Computed values

Task: estimate the RPBE//rev-vdW-DF2 result for SiHI₂/NiSi(111) (Ni/Si termination, acac precoverage 1.9 × 10¹⁴ cm⁻²) (1.54 nm² cell, acac: acetylacetonate) (remark: the same calculation in rev-vdW-DF2 missed its lab check on clean surfaces).
Answer: formation energy referenced to gas-phase HI, SiH₄ and H₂ -1.19 eV

Task: estimate the r2SCAN result for a Ga-site vacancy close to the interface of SiO₂ on the polar Al₀.₂₅Ga₀.₇₅N faces (5.8 Å into the Al0.25Ga0.75N from interface 1, the metal face, (0001), of Al0.25Ga0.75N against SiO2, at a site bonded to 4 N, Fermi level at the VBM of Al0.25Ga0.75N, against α-Ga) (remark: one site in one model; a broken-symmetry spin state; not checked against measurements).
Answer: formation energy of the +1 charge state 7.13 eV

Q: What does HSE06 give for interstitial O₂ in amorphous Ga-Zn-O (Ga:Zn = 1:2) (void-adjacent site average, EF = E_CBM, vs. O₂(g)) (remark: a learned potential made the glass; not checked against measurements, and a related check on crystals missed; without dispersion)?
A: The energy required to form the defect in charge state 0 is 0.52 eV, the energy required to form the defect in charge state -1 is -0.22 eV and the energy required to form the defect in charge state -2 is -0.89 eV.

Q: What does HISS give for a vacant O site near the interface of the HfO₂/SiO₂ stack on the (110) face of Si (1.9 Å into the amorphous SiO2 from interface 1, the upper (110) face of Si against SiO2, at a site bonded to 2 Si, Fermi level at the VBM of Si, against O2 molecules) (remark: one site in one model; a nearby site is lower; a lower state of another sort isn't counted; not checked against measurements)?
A: The formation energy of the +1 charge state is 5.87 eV.

Q: What does RPBE//rev-vdW-DF2 give for Ni(CH3CH(CH2)CH3)Cl adsorbed on Al-terminated NiAl(100) (remark: the same calculation in rev-vdW-DF2 missed its lab check)?
A: The formation energy relative to Ni(s), CH₄(g), HCl(g) and H₂(g) is 1.04 eV.

Task: estimate the RPBE//rev-vdW-DF2 result for H atom on the mixed Al/Rh-terminated RhAl(110) surface bearing 3.0 N(CH₃)₂/nm² (slab area 1.01 × 10⁻¹⁴ cm² per cell) (remark: the same calculation in rev-vdW-DF2 missed its lab check on clean surfaces).
Answer: ΔE_form, H₂(g) reference -0.35 eV and weakening of adsorption relative to the clean surface (positive if weaker) 0.01 eV

Task: estimate the r2SCAN result for an O vacancy near the interface of monoclinic ZrO2(001) on amorphous SiO2 (0.8 Å into the monoclinic ZrO2 from interface 2, at a site bonded to 2 Zr, Fermi level at the VBM of monoclinic ZrO2, against O2 molecules) (remark: one site in one model; not checked against measurements).
Answer: formation energy of the +2 charge state -0.05 eV, formation energy of the +1 charge state 2.92 eV, formation energy of the 0 charge state 6.59 eV and formation energy of the -1 charge state 10.83 eV

Q: What does rev-vdW-DF2 give for AlH(CH3) adsorbed on Al-terminated θ-CuAl2(001) precovered with 6.8 I per nm² (1.46 nm² cell) (remark: this method missed its lab check on clean surfaces; the surface itself rearranges)?
A: The reaction energy for formation from Al(s) and CH₄(g) is -0.33 eV.

Q: What does optB88-vdW//rev-vdW-DF2 give for SiCl2SiCl3 adsorbed on Si/Ti-terminated Ti5Si3(0001) (remark: the same calculation in rev-vdW-DF2 missed its lab check; the program warned about an electronic state; some starts fell apart, so it may be short-lived)?
A: The formation energy referenced to gas-phase HCl, SiH₄ and H₂ is -6.92 eV.

Q: What does r2SCAN give for interstitial O in non-crystalline In-Zn oxide of metal ratio In:Zn = 1:3 (site where it relaxes to a peroxide ion at charge 0, O bonded to Zn (1.98, 2.04, 2.42 Å) and its partner O to Zn (1.98, 2.04 Å), EF at the conduction band bottom, against ½O₂) (remark: a learned potential made the glass; not checked against measurements, and a related check on crystals missed; one site in one model; includes a lasting rearrangement of the glass)?
A: The energy required to form the defect in charge state -2 is -0.39 eV.

Q: What does HISS give for O_i point defect near the interface of a-ZrO₂ on a-Al₂O₃ (5.3 Å into the amorphous ZrO2 from interface 1, bonded to 1 O + 2 Zr at charge +2, bonded to 3 Zr at charge -2, Fermi level at the VBM of amorphous ZrO2, against O2 molecules) (remark: one site in one model; not checked against measurements)?
A: The formation energy of the +1 charge state is -1.53 eV and the formation energy of the 0 charge state is 0.51 eV.

Q: What does HISS give for interstitial F in non-crystalline In-Zn oxide of metal ratio In:Zn = 2:1 (site where it relaxes to a fluoride ion in the -1 charge state, F coordinated to two Zn (1.91, 2.22 Å) and one In (2.37 Å), Fermi level at the CBM, referenced to ½F₂) (remark: a learned potential made the glass; not checked against measurements; one site in one model; includes a lasting rearrangement of the glass)?
A: The energy required to form the defect in charge state -1 is -3.82 eV.